organosilicate glass (SiCOH) with one methyl group to each Si
functional: DD-PBE0 on r2SCAN+rVV10 cells
remark: the glass is a bond-switching model
calculated E_LUMO − E_HOMO, including tail states: 9.55 eV

amorphous SnO2
functional: DD-RSH-CAM (Thomas-Fermi range)
remark: a learned potential made the glass; not checked against measurements; this method's gaps are too wide, to judge by measurements on In-Ga-Zn oxides; larger cells give narrower gaps
calculated band gap counting localized tail states as band states: 3.57 eV

amorphous Ga2O3
functional: DD-RSH-CAM (Thomas-Fermi range)
remark: a learned potential made the glass; this method's gaps are too wide, to judge by measurements; larger cells give narrower gaps
calculated band gap counting localized tail states as band states: 5.63 eV

amorphous gallium zinc oxide with Ga:Zn = 5:1
functional: DD-RSH-CAM (Thomas-Fermi range)
remark: a learned potential made the glass; this method's gaps are too wide, to judge by measurements; larger cells give narrower gaps
calculated band gap counting localized tail states as band states: 5.53 eV

amorphous indium-gallium-zinc oxide with a cation ratio of In:Ga:Zn = 3:1:2
functional: DFT (r2SCAN)
remark: a learned potential made the glass; this method's gaps are too narrow, to judge by measurements; larger cells give narrower gaps
calculated band gap counting localized tail states as band states: 1.11 eV

Na2Si2O5 in the amorphous state
functional: r2SCAN+rVV10
remark: a learned potential made the glass
calculated E_LUMO − E_HOMO, including tail states: 4.16 eV

GeO2 in the amorphous state
functional: HSE06 on r2SCAN+rVV10 cells
remark: a learned potential made the glass
calculated E_LUMO − E_HOMO, including tail states: 5.33 eV

hydrogenated amorphous silicon carbide (SiC:H) with 42% H
functional: DD-PBE0 on r2SCAN+rVV10 cells
remark: the glass is a bond-switching model
calculated E_LUMO − E_HOMO, including tail states: 4.37 eV

amorphous indium zinc oxide with In:Zn = 5:1
functional: hybrid DFT (HSE06)
remark: a learned potential made the glass; this method's gaps are too narrow, to judge by measurements; larger cells give narrower gaps
calculated band gap counting localized tail states as band states: 1.86 eV

amorphous indium-gallium-zinc oxide with a cation ratio of In:Ga:Zn = 1:3:2
functional: G0W0@r2SCAN
remark: a learned potential made the glass; larger cells give narrower gaps
calculated band gap counting localized tail states as band states: 3.39 eV

amorphous La2Si2O7
functional: DD-PBE0 on r2SCAN+rVV10 cells
remark: a learned potential made the glass
calculated E_LUMO − E_HOMO, including tail states: 7.32 eV

amorphous InGaZnO4 of low density (5.24 g/cm³)
functional: hybrid DFT (HSE06)
remark: a learned potential made the glass; this method's gaps are too narrow, to judge by measurements; larger cells give narrower gaps
calculated band gap counting localized tail states as band states: 2.52 eV

amorphous gallium zinc oxide with Ga:Zn = 2:1
functional: DD-RSH-CAM (Thomas-Fermi range)
remark: a learned potential made the glass; this method's gaps are too wide, to judge by measurements; larger cells give narrower gaps
calculated band gap counting localized tail states as band states: 5.25 eV

amorphous In-Ga oxide (In:Ga = 1:2)
functional: DD-RSH-CAM (Thomas-Fermi range)
remark: a learned potential made the glass; this method's gaps are too wide, to judge by measurements; larger cells give narrower gaps
calculated band gap counting localized tail states as band states: 4.66 eV

amorphous In2O3
functional: DD-PBE0 on r2SCAN+rVV10 cells
remark: a learned potential made the glass
calculated E_LUMO − E_HOMO, including tail states: 2.64 eV

amorphous In-Zn oxide (In:Zn = 2:1)
functional: DD-PBE0
remark: a learned potential made the glass; larger cells give narrower gaps
calculated band gap counting localized tail states as band states: 2.55 eV